## isolated neutral V–Ir atom pair, lowest state found, E(AB) − E(A) − E(B)
scalar-relativistic PBE0 results
remark: not checked against measurements; lacks spin-orbit coupling, which matters here
E_int at R = 1.6 Å: 0.734 eV
E_int at R = 1.8 Å: -2.886 eV

## Mo (Im-3m), free-standing 1.27 nm diameter [110] nanowire, 36 atoms per repeat
PBEsol + non-self-consistent spin-orbit coupling on rescaled r²SCAN geometries results
N(EF): 0.998 states/(eV atom)

## the gas-phase dissociation AsH2 → AsH + H
CCSD(T)//ωB97X-D3(BJ) results
remark: not checked against measurements
bond dissociation energy (BDE) at 0 K: 2.90 eV

## the gas-phase dissociative ionization e⁻ + CHFBrI → CHFBr⁺ + I + 2 e⁻
B2GP-PLYP-D3(BJ)//ωB97X-D3(BJ) results
remark: this method's mean absolute error is over its lab check's limit
thermodynamic threshold (T = 0 K): 10.34 eV

## NH2/NH-terminated β-Si3N4(0001) (6.0 NH2 nm⁻², 6.0 NH nm⁻²), loss peak (mostly the scissor of NH2 bonded to Si) in the infrared difference spectrum (after less before, reacting groups only, field normal to the surface, 20 cm-1 line width) of the step N-H* + Hf(OMe)4 → N-Hf(OMe)3* + MeOH, 1.5 nm² per periodic cell
r²SCAN+rVV10 results
remark: not checked against measurements; the product may have lower forms
decrease in IR intensity per cell (single-line equivalent, matched by peak height): 90 km/mol

## short-circuited Ti(0001)/ZrO2(111)/Ti(0001) capacitor with a polar Pca2_1 film, 6 cation planes thick, hcp Ti strained to fit the film, single domain, polarization counted from cubic fluorite
HSE06 band edges on the r²SCAN+rVV10 line-up results
remark: this method missed its lab check; the electrode is strained by up to 7.4%; an electrode reconstructed; an interface reacted
Φn (P pointing away from the interface): 1.32 eV
electron Schottky barrier height with polarization pointing toward the interface: 1.42 eV
hole barrier height for polarization directed away from the interface: 4.19 eV
hole SBH at the interface on the head side of the polarization vector: 4.09 eV

## Al(C2H5)Br2* → AlBr2* + C2H5* on Al-terminated Al3Ti(110)
r²SCAN+rVV10//rev-vdW-DF2 results
remark: this method puts whole depositions too far uphill
surface reaction energy ΔE, each adsorbate in its own cell: 0.31 eV

## low-density amorphous InGaZnO4 (4.75 g/cm³), In atom (bonded to 5 O; 3.97 Å from the defect) at interstitial H (charge -1; as H on metal; nearest metals In at 1.9 Å, In at 1.9 Å, Ga at 3.2 Å, Ga at 3.2 Å and Zn at 3.3 Å)
LAK on r²SCAN geometries results
remark: such values missed their lab check, which had only other elements; a learned potential made the glass; usually not the lowest form at this charge; includes a lasting rearrangement of the glass
¹¹⁵In C_Q: -234 MHz

## rock-salt MgO supercell with 1 of its 16 Mg atoms replaced by Be, pseudomorphic (001) layer on TiN, Cm symmetry
r²SCAN+rVV10 results
remark: not checked against measurements
energy cost of straining the stress-free cell: 4.9 meV per formula unit
⟨σ∥⟩ (tension positive): 3.5 GPa
in-plane biaxial strain (tensile positive): 1.18 %

## amorphous multicomponent oxide with In, Ga and Zn cations in a mole ratio of 4:2:3, In atom (neighbours O at 2.06, 2.06, 2.12, 2.19 and 2.22 Å; nearest metal Zn at 3.00 Å; 2.7 Å from the defect) at interstitial H (charge +1; as a hydroxyl; nearest metals In at 2.6 Å, In at 2.7 Å, Zn at 2.9 Å, In at 3.2 Å and In at 3.3 Å)
DFT (r2SCAN) results
remark: not checked against measurements; a learned potential made the glass; without the cell's charged background, about 0.2 eV higher per unit of positive charge; with the core hole its sign may differ
initial-state indium 1s core-electron binding energy minus its mean value in the film without defects: 0.36 eV
initial-state In 1s core-level binding energy shift relative to the same atom in the defect-free structure: 0.55 eV

## gaseous HfCp(OMe)⁻, doublet, anion of: (cyclopentadienyl)(methoxo)hafnium
ωB97X-D3(BJ) results
q_Hirshfeld(Hf): -0.05 e
Hirshfeld partial charge on the cyclopentadienyl (Cp) ligand: -0.56 e
sum of Hirshfeld atomic charges over the OCH3 ligand: -0.39 e
Hirshfeld spin population ρ_spin(Hf): 0.79
Hirshfeld spin population on the Cp ligand: 0.22
sum of Hirshfeld atomic spin populations over the methoxo ligand: -0.01

## SH neutral loss (Y(SH)2⁻ → Y(SH)⁻, gas phase)
ωB97M-V//ωB97X-D3(BJ) results
remark: not checked against measurements
ΔE_diss(0 K): 4.58 eV